DFT results

According to PBEsol, polar orthorhombic Hf0.5Zr0.5O2 (space group 29) with cation-site Cr at 18.8% and compensating O vacancies on 4.69% of the O sublattice (unstressed, one Hf13Zr13Cr6O61 SQS, uniform polarization inversion, polar → tetragonal → reversed polar) (remark: not checked against measurements; an electronic state is unsure; the tetragonal structure is no minimum here, so the path may pass by others) has a ΔE between final and initial polarization states, E_final − E_initial, with dopants kept on their original sites of 54.2 meV per formula unit and a spontaneous polarization Ps (half the switched charge along c) of 40.1 μC cm⁻².
At the r2SCAN level, polar orthorhombic (Pca21) HfO2 with Ca on 3.12% of the cation sites and Nb on 6.25% of the cation sites (stress-free, one quasi-random Hf29Nb2CaO64 cell, uniform polarization reversal with the polar and spacer layers swapping roles) (remark: not checked against measurements) shows a ΔE between final and initial polarization states, E_final − E_initial, with dopants kept on their original sites of -0.8 meV per formula unit and a spontaneous polarization Ps (half the switched charge along c) of 52.3 μC cm⁻².
According to LDA, cation-codoped polar orthorhombic HfO2 containing Y (12.5% of cation sites) and W (6.25% of cation sites) (unstressed, one Hf26Y4W2O64 SQS, uniform polarization inversion, polar → tetragonal → reversed polar) (remark: not checked against measurements) has a ΔE between final and initial polarization states, E_final − E_initial, with dopants kept on their original sites of -1.1 meV per formula unit and a spontaneous polarization Ps (half the switched charge along c) of 53.1 μC cm⁻².
At the LDA level, polar orthorhombic (Pca21) HfO2 with Mg on 6.25% of the cation sites and Ta on 12.5% of the cation sites (stress-free, one quasi-random Hf26Ta4Mg2O64 cell, uniform polarization reversal with the polar and spacer layers swapping roles) (remark: not checked against measurements) shows a ΔE between final and initial polarization states, E_final − E_initial, with dopants kept on their original sites of 1.4 meV per formula unit and a spontaneous polarization Ps (half the switched charge along c) of 56.1 μC cm⁻².
According to r2SCAN, polar orthorhombic (Pca21) ZrO2 with In on 6.25% of the cation sites and compensating vacancies on 1.56% of the O sites ((001) film at +2% biaxial strain, one quasi-random Zr30In2O63 cell, uniform polarization reversal with the polar and spacer layers swapping roles) (remark: not checked against measurements) has a ΔE between final and initial polarization states, E_final − E_initial, with dopants kept on their original sites of 4.6 meV per formula unit and a spontaneous polarization Ps (half the switched charge along c) of 39.9 μC cm⁻².
According to r2SCAN+rVV10, polar orthorhombic (Pca21) ZrO2 with Y on 6.25% of the cation sites and Nb on 6.25% of the cation sites ((001) film at +2% biaxial strain, one quasi-random Zr28Y2Nb2O64 cell, uniform polarization reversal with the polar and spacer layers swapping roles) (remark: not checked against measurements) has a ΔE between final and initial polarization states, E_final − E_initial, with dopants kept on their original sites of -1.6 meV per formula unit and a spontaneous polarization Ps (half the switched charge along c) of 44.2 μC cm⁻².
At the PBEsol level, polar o-phase Hf0.5Zr0.5O2 (Pca21, No. 29) with anion-site fractions of 1.56% N and 1.56% F (zero external stress, one special quasi-random Hf16Zr16O62NF cell, domain-wall-free switching with interchange of the spacer and polar layers) (remark: not checked against measurements) shows a ΔE between final and initial polarization states, E_final − E_initial, with dopants kept on their original sites of 26.1 meV per formula unit and a spontaneous polarization Ps (half the switched charge along c) of 53.3 μC cm⁻².
At the r2SCAN+rVV10 level, polar orthorhombic (Pca21) ZrO2 with Mg on 6.25% of the cation sites and compensating vacancies on 3.12% of the O sites ((001) film at 0% biaxial strain, one quasi-random Zr30Mg2O62 cell, uniform polarization reversal through the tetragonal structure) (remark: not checked against measurements; the polar phase is strongly distorted) shows a ΔE between final and initial polarization states, E_final − E_initial, with dopants kept on their original sites of 1.9 meV per formula unit and a spontaneous polarization Ps (half the switched charge along c) of 41.3 μC cm⁻².
At the LDA level, polar orthorhombic (Pca21) Hf0.5Zr0.5O2 with Ba on 6.25% of the cation sites and Nb on 12.5% of the cation sites (stress-free, one quasi-random Hf13Zr13Nb4Ba2O64 cell, uniform polarization reversal with the polar and spacer layers swapping roles) (remark: not checked against measurements) shows a ΔE between final and initial polarization states, E_final − E_initial, with dopants kept on their original sites of 0.5 meV per formula unit and a spontaneous polarization Ps (half the switched charge along c) of 52.8 μC cm⁻².
At the r2SCAN+rVV10 level, polar orthorhombic (Pca21) HfO2 with Sc on 6.25% of the cation sites and compensating vacancies on 1.56% of the O sites ((111) film at +1% biaxial strain, one quasi-random Hf30Sc2O63 cell, uniform polarization reversal with the polar and spacer layers swapping roles) (remark: not checked against measurements) shows a ΔE between final and initial polarization states, E_final − E_initial, with dopants kept on their original sites of 8.7 meV per formula unit, a spontaneous polarization Ps (half the switched charge along c) of 47.7 μC cm⁻² and a Ps along the film normal of 27.4 μC cm⁻².
At the LDA level, polar orthorhombic (Pca21) ZrO2 with Mg on 3.12% of the cation sites and W on 3.12% of the cation sites (stress-free, one quasi-random Zr30MgWO64 cell, uniform polarization reversal with the polar and spacer layers swapping roles) (remark: not checked against measurements) shows a ΔE between final and initial polarization states, E_final − E_initial, with dopants kept on their original sites of -1.0 meV per formula unit and a spontaneous polarization Ps (half the switched charge along c) of 55.8 μC cm⁻².
At the r2SCAN+rVV10 level, polar orthorhombic (Pca2_1) ZrO2, Sc on 6.25% of cation sites, compensating O vacancies on 1.56% of O sites, uncompensated O vacancies on 3.12% of O sites (unstressed, one Zr30Sc2O61 SQS, uniform polarization inversion, polar → tetragonal → reversed polar) (remark: not checked against measurements) shows a ΔE between final and initial polarization states, E_final − E_initial, with dopants kept on their original sites of 10.0 meV per formula unit and a spontaneous polarization Ps (half the switched charge along c) of 48.9 μC cm⁻².